Computed values

With HSE06-D3(BJ)//r2SCAN+rVV10, we obtain for the reaction CuI* + Cl* + HI(g) → CuI2* + HCl(g) at a top Cu atom (originally bonded to 4 Cl) on CuCl2(001) facet (1.67 nm² cell) (remark: not checked against measurements; a lower magnetic state may exist; its electronic state is in doubt) a reaction energy of ligand uptake of -0.29 eV.
With B2GP-PLYP-D3(BJ)//ωB97X-D3(BJ), we obtain for the gas-phase ion-pair formation e⁻ + BH(OtBu) → B(OtBu)⁺ (as loosely held pieces) + H⁻ + e⁻ (remark: not checked against measurements) a thermodynamic threshold (T = 0 K) of 9.84 eV.
Calculations on a Fe-on-Ti substitution (Fe(Ti)) in rutile TiO2 in P4_2/mnm, #136 (charge +1, spin 3/2, about C2v symmetry, nucleus: O with 1 Fe at 1.85 Å and 2 Ti at 1.98 to 2.07 Å, 1.85 Å from the atom with the most spin, mean of 4 alike) with r2SCAN on HSE06 geometries (remark: this charge is never the stable one; the ground state is unsure) yield an oxygen-17 quadrupole coupling constant (QCC) of -5.15 MHz and a site spin magnetisation (Voronoi-cell integration) of 0.078 electrons.
With harmonic transition-state theory on RPBE//rev-vdW-DF2, we obtain for the reaction Ti(N(CH3)2)2* → Ti(CH3NCH2)(N(CH3)2)* + H* on Al-terminated Al3Ti(110) (remark: the program warned about an electronic state; the barrier may be too low, as DFT didn't follow the whole path) a lg(k_rev/s⁻¹) at 300 °C, site-normalised, unit coverages of 11.1.